- rhombohedral Na3MoO3F3 (space group R3): r2SCAN electronic permittivity 2.44, ionic permittivity 3.56, refractive index 1.56, birefringence 0.091, reflectance below the gap 0.048, electronic polarisability 10.2 Å³ per formula unit
- monoclinic lutetium orthothiophosphate (LuPS4) (space group P2_1/c): r2SCAN and r2SCAN+rVV10 electronic permittivity 4.97, ionic permittivity 2.92, refractive index 2.23, birefringence 0.327, reflectance below the gap 0.145, electronic polarisability 18.7 Å³ per formula unit